Q: What does DFT-r2SCAN give for a Ga atom (bonded to 4 O; 3.86 Å from the defect) at interstitial H (charge +1; as a hydroxyl; nearest metals In at 2.8 Å, In at 2.8 Å, Ga at 2.8 Å, In at 2.9 Å and Ga at 2.9 Å) in amorphous InGaZnO4 of low density (4.75 g/cm³) (remark: not checked against measurements; a learned potential made the glass; without the cell's charged background, about 0.2 eV higher per unit of positive charge; with the core hole its sign may differ)?
A: The initial-state Ga 1s binding-energy shift (relative to its element's mean in the defect-free film) is -0.37 eV and the initial-state Ga 1s binding-energy shift (relative to the same atom without the defect) is 0.11 eV.